Computed values

## CsRb2Ag3BiSb [#160]
HSE06 results
Debye temperature from elastic constants: 123.2 K

## Ca2SiGeO6 [Fm-3m]
rigid-ion Morse (force field) results
Debye temperature from elastic constants: 771.0 K

## Zn3PbSe4 [#221]
MACE-MPA-0 (machine-learned potential) results
Debye temperature from elastic constants: 255.0 K

## TaV2Ge6 [C222]
PBEsol results
Debye temperature from elastic constants: 475.9 K